Simulation summary

NaPbRhH6 (F-43m) was studied in PBEsol+SOC, where its computed Eg equals 1.63 eV.